bare NiSi(010), in the setting Pnma, whose b is the shortest axis, surface Si atom (bonded to 4 Ni and Si, and to O of the adsorbate; 0.1 Å above the adsorbate-free surface's top heavy atom) beside intact adsorbed CO2, coverage 0.89 per nm² | r²SCAN+rVV10 (remark: the thin slab distorts; the surface is metastable, as it has a lower form) | shortest Si–Ni bond length 2.29 Å | d_max(Si–Ni) 2.44 Å | bonded Si–Si distance 2.46 Å | Si–O bond length to the adsorbate 1.68 Å